{"compound": "monoclinic ordered In0.5Ga0.5Al2PBi2", "space_group": "Cm", "method": "rev-vdW-DF2", "remark": "doubtful: the pseudopotential, basis or grid may have caused an error", "lowest zone-center optical phonon frequency (negative if imaginary) [cm⁻¹]": -31.38}
{"compound": "hexagonal silicon diselenide", "space_group": "P6322", "method": "N12", "lowest zone-center optical phonon frequency (negative if imaginary) [cm⁻¹]": -137.4}